Calculated properties

Formula & Symmetry & Case & Theory & HSE06 exfoliation energy without dispersion correction [meV/Å²] \\
\hline
Sb$_{2}$Se$_{2}$S & #166 & scheme: MBD-FI, parts: layers & HSE06 without dispersion (on r²SCAN+rVV10's structures) & -1.0 \\
1T-vanadium diselenide & - & scheme: MBD-FI, parts: layers & HSE06 without dispersion (on r²SCAN+rVV10's structures) & -3.1 \\
γ-indium monoselenide & - & scheme: MBD-FI, parts: layers & HSE06 without dispersion (on r²SCAN+rVV10's structures) & -1.3 \\